vdW-DF-cx gives Sc$_2$RhPd(110) (P4/mmm, #123) (thickness t = 11.3 Å) a work function of 3.36 eV.
HSE06 gives Ti$_5$NbRu$_6$(001) (Immm, #71) (thickness t = 6.5 Å) (remark: doubtful: it includes the strain energy of another functional's geometry) a surface formation energy of 2.93 J/m2.
r²SCAN gives Nb$_4$W$_3$Mo$_2$(10-10) (P-3m1, #164) (thickness t = 15.6 Å) a surface formation energy of 3.23 J/m2.
vdW-DF-cx gives the neutral O interstitial (O$_{i}$) in Ta$_5$WMo$_6$ (Immm, #71) (24-atom cell, chemical potentials of the pure elements) (remark: doubtful: it includes the strain energy of another functional's geometry) a defect formation enthalpy ΔH$_f$ of -1.45 eV.
PBEsol predicts that Ga substituting for Sn (14-fold site) in Nb4Sn3 (I4/mmm) (1 in 15) (remark: doubtful) has an energy of substitution of -0.09 eV.
TASK predicts that a substitutional S impurity at the As site (S$_{As}$) in ordered In$_{0.5}$Al$_{0.5}$P$_{0.5}$As$_{0.5}$ (I2$_1$2$_1$2$_1$, #24) (substitution level 1/10) has a theoretical width of the largest electronic gap close to E$_F$ of 2.385 eV and a theoretical energy gap between occupied and unoccupied states of 0.000 eV.
N12 gives HfPd$_2$Ag (P4/mmm, #123) (remark: doubtful: it includes the strain energy of another functional's geometry) a formation energy per atom of -0.54 eV atom⁻¹.
r²SCAN gives BaCaCdAsBi (Cmc2$_1$, #36) a theoretical smallest direct gap of 0.631 eV.
PET-MAD-S 1.6 (machine-learned potential) predicts that a substitutional Cd impurity at the Al site (Cd$_{Al}$) (site 2 of 2) in ordered Ga$_{0.4}$Al$_{0.6}$P (C2, #5) (substitution level 1/9) has an energy of substitution of 1.66 eV.
r²SCAN+rVV10 gives Ca2IrInN (P4/mmm) a DOS within ~0.4 eV of E$_F$ of 0.421 states/eV per atom.
PBEsol predicts that AuNiSb(110) (F-43m, #216) (thickness t = 8.5 Å) has a work function of 4.80 eV.
EV93 gives the neutral Pt vacancy (V$_{Pt}$) (site 3 of 3) in HfPt$_3$Se$_5$Te$_3$ (P3m1, #156) (36 atoms per supercell) a DOS within ~0.4 eV of E$_F$ of 0.346 states/eV per atom.
HSE06 gives Ta$_2$MoGa(110) (P4/mmm, #123) (thickness t = 7.0 Å) a work function of 5.00 eV.
r²SCAN predicts that the neutral Mn vacancy (V$_{Mn}$) in MnRh$_5$ (P4/mmm, #123) (48-atom supercell, Mn-rich conditions) has a defect formation enthalpy ΔH$_f$ of 2.78 eV.
r²SCAN predicts that the (11-20) surface of CdZn2Se2Te (P3m1) (8.4 Å film) has an electron affinity χ of 3.75 eV.
HSE06+D3(BJ) predicts that the neutral Sr vacancy (V$_{Sr}$) in SrH$_2$S$_2$ (P-3m1, #164) (45 atoms per supercell) (remark: doubtful: the result may have an error that comes from the set-up or the analysis) has a max. atomic spin moment m$_s$ of 0.088 Bohr magnetons.
r²SCAN gives a neutral La-on-Mn antisite defect (La$_{Mn}$) in LaMn$_2$Rh$_3$ (P6/mmm, #191) (36 atoms per supercell) a DOS within ~0.4 eV of E$_F$ of 0.626 states/eV per atom, a DOS spin polarization near E$_F$ of 12.52 %, a total spin magnetic moment of the cell of 42.34 Bohr magnetons and a max. atomic spin moment m$_s$ of 3.764 Bohr magnetons.
r²SCAN+SOC predicts that a sheet of Hf2ZrS4Te2 (C2/m) (1 layer) has a theoretical smallest direct gap of 0.370 eV.
PBEsol gives MnFeIr$_6$ (P4/mmm, #123) a DOS within ~0.4 eV of E$_F$ of 1.160 states/eV per atom, a DOS spin polarization near E$_F$ of 13.09 %, a max. atomic spin moment m$_s$ of 2.370 Bohr magnetons and an orbital magnetic moment of the most magnetic element of 0.125 Bohr magnetons.
r²SCAN+rVV10 gives a substitutional Na impurity at the Sb site (Na$_{Sb}$) (next to 6 Se) in Sb$_2$Se$_2$Te (R3m, #160) (substitution level 1/14) a unit-cell edge length a of 4.093 Å, a lattice constant c of 29.57 Å, an average nearest-neighbor distance at the 6-coordinate dopant site of 2.974 Å and a lattice volume change on a per-atom basis of -1.170 %.
HSE06 gives the (100) surface of RbAuSe (Cmcm) (13.5 Å film) a mean nearest-neighbour distance of 2.775 Å, a slab thickness between the outermost nuclei of 10.52 Å and a separation of the closest pair of atoms of 2.433 Å.
HSE06 predicts that the neutral N vacancy (V$_{N}$) in YInAl$_2$N$_4$ (I-4, #82) (40 atoms per supercell) has a maximum atomic displacement in the host lattice of 0.179 Å.
r²SCAN predicts that ZnAl(110) (P4/mmm, #123) (thickness t = 6.0 Å) has a DOS within ~0.2 eV of E$_F$ of 0.414 states/eV per atom.
PBEsol predicts that Rh$_4$Zn$_3$Sb (I4/mmm, #139) has a minimum optical phonon frequency ω$_{min}$ at the Γ point (imaginary modes negative) of 115.2 cm^-1.